Calculated properties

HSE06 gives Fe2TiZr [P4/mmm] (remark: without LO-TO splitting) a highest zone-center phonon of 361 cm⁻¹.
LDA predicts that CuCo2Ti3 [P-3m1] has a calculated band gap of 0.00 eV.
HSE06 predicts that Ti2MnTl [P4/mmm] (remark: doubtful: it relaxed to a cell whose proportions differ from the given one's by over 8%) has a calculated band gap of 0.00 eV.
PET-MAD-S 1.6 (machine-learned potential) predicts that B4P3Sb [Amm2] (uniaxial strain ∥ [001]: +0.75%) has a volume of 13.2 Å³ per atom.
r2SCAN gives Ag2SbS3 [Imm2] a volume of 23.8 Å³ per atom.
r2SCAN predicts that Mg3Ba [P63/mmc] (using the CaMg3 cell parameters) has a mean distance to the nearest neighbour of 3.207 Å and a mean distance from the Ba site to its 12 nearest neighbours of 3.410 Å.
BEEF-vdW gives Cd2Hg2ZnSe5 [R3m] (+2.4% biaxial strain in the (10-10) plane) an energy relative to the unstrained cell of 6.012 meV/atom and a mean in-plane stress, positive in tension of 1.422 GPa.
HSE06 predicts that BiFeTiNaO6 [R3] has a magnetic moment of 0.40 μB per atom.
PBEsol gives Al4N3P [P3m1] (at 12 GPa) a calculated band gap of 0.00 eV.
PBEsol gives InScN2 [R3m] (biaxially strained by -1% in the (0001) plane) (remark: without LO-TO splitting) a highest zone-center phonon of 593 cm⁻¹.
PBEsol predicts that Mn2TbB2 [I4/mmm] (remark: not the ground state) has a lowest optical phonon at the zone centre (negative if imaginary) of 167.1 cm⁻¹.
r2SCAN predicts that Cr2AgScO8 [I-4m2] has a volume of 12.3 Å³ per atom.
PBEsol predicts that NbLuS4 [C2/c] has an elastic Debye temperature of 316.0 K.
LDA gives Sn2AsSe [R-3m] a formation energy of -0.19 eV per atom.
PBEsol gives A15 V3Pd [Pm-3n] a lowest optical phonon at the zone centre (negative if imaginary) of 92.30 cm⁻¹.
HSE06+D3(BJ) gives C2H3AgClN [P21/m] a lowest optical phonon at the zone centre (negative if imaginary) of 21.62 cm⁻¹.
PBEsol predicts that MgCdHg2Se4 [P3m1] (remark: without LO-TO splitting) has a highest zone-center phonon of 279 cm⁻¹.
WC predicts that In2Ge2Ga2Te5Se [Amm2] has a density of states within about 0.4 eV of the Fermi level of 0.367 states/eV per atom.
HSE06 predicts that BaPdCdGa [R3m] (+2% uniaxial strain along [0001]) has a density of states within about 0.2 eV of the Fermi level of 0.479 states/eV per atom, a mean Fermi velocity of 6.179 10⁵ m/s, an energy relative to the unstrained cell of 1.749 meV/atom and a uniaxial stress, positive in tension of 0.940 GPa.
mBEEF gives CN [Pnnm] (biaxially strained by -1.5% in the (010) plane) a volume of 6.0 Å³ per atom.
PET-OMat-S (machine-learned potential) gives Ta3Nb2 [C2/m] (using the Nb2Mo3 cell parameters) a lowest optical phonon at the zone centre (negative if imaginary) of 89.63 cm⁻¹.
PBEsol predicts that BeCdO2 [Pmn21] has a lowest optical phonon at the zone centre (negative if imaginary) of 68.14 cm⁻¹.
HSE06 gives GaIr3YGd [R3m] (at 8 GPa) a magnetic moment of 1.18 μB per atom.
PBEsol gives MoLaN3 [Pmc21] (uniaxial strain ∥ [010]: -0.8%) a volume of 12.7 Å³ per atom.